Calculated properties

Task: estimate the r²SCAN result for Cr-doped Σ3 (111)[1-10] symmetric tilt grain boundary of fcc Cu (substituting for Cu on the boundary plane, one solute atom per 0.66 nm²) (remark: this method missed its lab check).
Answer: segregation energy from a substitutional site in bulk Cu (negative if bound) 0.03 eV